Computed values

We ran PBEsol on BaZrPd$_{2}$Sb$_{2}$ in P$\bar{3}$m1 and found that its bulk modulus is 75 GPa.
We ran rVV10 on Ge$_{2}$Bi$_{2}$S$_{2}$Te$_{3}$ in R3m and found that its bulk modulus is 34 GPa.
We ran PBEsol on LaZnIn in C2/m and found that its bulk modulus is 58 GPa.
When Fe$_{6}$Co in I4/mmm is calculated with MACE-MPA-0 (machine-learned potential), the bulk modulus is 217 GPa.